DFT results

[LAK on r²SCAN geometries] amorphous In-Ga-Zn oxide (In:Ga:Zn = 2:1:3), Zn atom (bonded to 4 O; 2.48 Å from the defect) at interstitial H (charge -1; as H on metal; nearest metals In at 1.8 Å, Zn at 2.4 Å, Zn at 2.5 Å, In at 2.8 Å and Zn at 3.0 Å) (remark: such values missed their lab check; a learned potential made the glass; usually not the lowest form at this charge): ⁶⁷Zn quadrupolar coupling constant C_Q = 21.7 MHz
[HSE06 on r²SCAN geometries] amorphous oxide of Ga and Zn in the atomic ratio 2:1, Zn atom (with a share of the trapped electrons; neighbours O at 1.98, 1.99 and 2.14 Å; nearest metal Ga at 2.44 Å; 3.31 Å from the defect) at interstitial H (charge -1; as a hydroxyl; nearest metals Ga at 2.4 Å, Zn at 2.7 Å, Ga at 2.7 Å, Ga at 3.0 Å and Zn at 3.1 Å) (remark: such values missed their lab check; a learned potential made the glass; metals trap two of the electrons): ⁶⁷Zn quadrupolar coupling constant C_Q = 20.4 MHz, quadrupole asymmetry parameter η = 0.34
[HSE06 on r²SCAN geometries] amorphous Ga-Zn oxide (Ga:Zn = 1:5), Zn atom (bonded to 4 O; 2.88 Å from the defect) at interstitial H (charge -1; as a hydroxyl; nearest metals Zn at 2.5 Å, Zn at 2.5 Å, Zn at 2.6 Å, Zn at 2.6 Å and Zn at 2.9 Å) (remark: such values missed their lab check; a learned potential made the glass; it may ionize in a larger cell; metals trap two of the electrons, and in HSE06 such forms are almost never as stable as charge +1; includes a lasting rearrangement of the glass): ⁶⁷Zn quadrupolar coupling constant C_Q = -8.0 MHz
[LAK on r²SCAN geometries] amorphous oxide of Ga and Zn in the atomic ratio 1:1, Zn atom (bonded to 4 O at 1.89 to 2.01 Å), defect-free, melt-quenched sample 3 (remark: such values missed their lab check; a learned potential made the glass): ⁶⁷Zn quadrupolar coupling constant C_Q = -18.7 MHz